Computed values

## InGaZnO4 (amorphous, low density, 4.75 g/cm³), O atom (neighbours Zn at 1.92 Å (which has 4 O), In at 2.00 Å (4 O), In at 2.08 Å (5 O); 2.39 Å from the defect) at an O vacancy (charge +2; the missing O was bonded to 3 In; nearest metals In at 2.4 Å, In at 2.6 Å, In at 2.9 Å, Zn at 3.1 Å and In at 4.0 Å)
LAK on r2SCAN geometries results
remark: such values missed their lab check; a learned potential made the glass
¹⁷O quadrupole coupling constant (C_Q): 5.73 MHz
asymmetry parameter η of the electric field gradient tensor: 0.48

## amorphous HfO2 with 6.7 OH per nm², reaction O-H* + HfCl4 → O-HfCl3* + HCl at a full inhibitor layer of 2,2,6,6-tetramethyl-3,5-heptanedione (enol) (bound by Hthd + OH* → C11H19O2* + H2O; 1.7 per nm²), less one molecule per cell,, 1.19 nm² cell
r2SCAN+rVV10 results
remark: not checked against measurements; one patch of a glass that a learned potential made
reaction energy from the separated reactants to the separated products: -1.39 eV

## CH2NH on a ScSi(010) surface terminated by both Sc and Si atoms (indexed with c < a < b)
optB88-vdW//rev-vdW-DF2 results
remark: the same calculation in rev-vdW-DF2 missed its lab check on binding energies
harmonic Gibbs free energy of adsorption at 10 Pa and 200 °C: -0.61 eV
harmonic Gibbs free energy of adsorption at 10 Pa and 300 °C: -0.36 eV
harmonic Gibbs free energy of adsorption at 10 Pa and 400 °C: -0.11 eV

## SiO2-capped Si0.75Ge0.25(001) pseudomorphically strained to silicon, Si atom (bonded to 2 O at 1.63 to 1.83 Å and 2 Si at 2.36 to 2.37 Å; 2.4 Å from the defect's centre; 0.7 Å into the Si0.75Ge0.25 from the interface) at interstitial H (charge +1; 1.0 Å into the amorphous SiO2 from the interface) in a stack
HSE06 ΔSCF results
remark: atoms' shifts narrowly missed their lab check; one small model of the interface; the alloy is an ordered stand-in; the frozen core made Si's shifts 12% too large in test molecules
Si 2p core-level shift (CLS) from the mean binding energy inside the Si0.75Ge0.25 in the absence of the defect: 2.95 eV

## clean Ir(111) surface, C atom (in C2H6Ga; bonded to 3 H and Ga; one of 2 alike) of the adsorbed product of the step GaMe3 → GaMe2* + Me*, coverage 0.98 per nm²
r2SCAN ΔSCF on r2SCAN+rVV10 geometries results
remark: its lab check passed, but had no case like this; the product may have lower forms
C 1s BE (vs. EF, one-point calibration to experiment): 282.64 eV

## amorphous SiO2 with 4.1 OH/nm², reaction O-[C5H13O2Si]* + RuCp2 → O-Ru(C5H5)* + [C5H13O2Si]C5H5 (RuCp2 = bis(cyclopentadienyl)ruthenium) at a full inhibitor layer of trimethoxy(propyl)silane (bound by Si(nPr)(OMe)3 + H* → SiC5H13O2* + CH4O; 2.8 per nm²), less one molecule per cell,, 1.45 nm² cell
optB88-vdW//r2SCAN+rVV10 results
remark: not checked against measurements; a higher saddle may lie on the way; from a constrained structure, not a true saddle; one patch of a glass that a learned potential made; the slab has a lower form
apparent activation energy relative to the separated reactants: 2.81 eV
surface reaction barrier starting from the adsorbed state: 3.78 eV

## NiSi [Pnma], Si-site vacancy (V_{Si})
RPBE + transition-state theory with r2SCAN vibrations results
remark: the same calculation in r2SCAN missed its lab check on diffusion in compounds
base-10 logarithm of the b-axis defect diffusivity in cm²/s at 300 °C: -10.0

## SiO2 on Si(110), Si dangling bond (backed by three Si, a centre of the Pb family) near the interface, 0.8 Å into the Si from interface 2, total charge 0, reaction: Si• + H2 → Si-H + H
RPBE results
remark: one path at one site in one model; the released atom ends up bonded, not free; the same calculation in HSE06 missed its lab check
formation energy of the initial state from the neutral dangling bond and gas-phase H2: 0.46 eV
energy of the transition state with respect to the neutral dangling bond plus free H2: 1.36 eV
energy of the final state with respect to the neutral dangling bond plus free H2: 1.10 eV
reaction energy from isolated reactants to isolated products: 1.48 eV

## monolayer H-MoTe2 on a polar monolayer of α-In2Se3-type Ga2S3, 1×1 on 1×1 cells, the polar layer strained to fit, the polar layer's dipole away from H-MoTe2, which lies on its sixfold side
rev-vdW-DF2 results
remark: not checked against measurements
valence band edge of H-MoTe2 relative to the vacuum below the polar layer: -3.892 eV
conduction band offset (H-MoTe2's edge minus the polar layer's): 0.896 eV
conduction band edge of H-MoTe2 relative to the vacuum below the polar layer: -2.726 eV

## Cu at the Σ11 (332)[1-10] symmetric tilt grain boundary in bcc Mo, substituting for Mo, 4.3 solute atoms per nm²
LAK + Landauer transport results
remark: the same calculation in r2SCAN missed its lab check on pure metals' clean boundaries; may not be converged
impurity-induced excess boundary resistance (resistance × area): -0.050 fΩ m²
resistance-area product: 0.907 fΩ m²
mean electron reflectance: 51.2 %
Landauer G/A: 0.5641 ×10¹⁵ S/m²

## hydroxylated m-ZrO2(-111), bridging OH coverage 4.5 nm⁻², tetrakis(tert-butoxo)hafnium adsorbed, 1.33 nm² cell
transition-state theory on r2SCAN+rVV10 results
remark: not checked against measurements; includes a rearrangement of the surface
Arrhenius activation energy of molecular desorption at 250 °C: 2.54 eV
log10 A (s⁻¹), molecular desorption, 250 °C: 24.6
log10 k_des (k_des in s⁻¹) for desorption of the intact molecule at 150 °C: -5.6
log10 k_des (k_des in s⁻¹) for desorption of the intact molecule at 250 °C: 0.2
log10 k_des (k_des in s⁻¹) for desorption of the intact molecule at 350 °C: 4.1
log10 k_des (k_des in s⁻¹) for desorption of the intact molecule at 450 °C: 6.9

## NH2NH on Cl/Rh(111) at an Cl precoverage of 6.0 atoms/nm², 1.01 nm² cell
rev-vdW-DF2 results
remark: this method missed its lab check on clean surfaces
formation energy referenced to gas-phase NH3 and H2: 0.72 eV
ΔE_ads relative to the clean surface (positive = weaker adsorption): 0.27 eV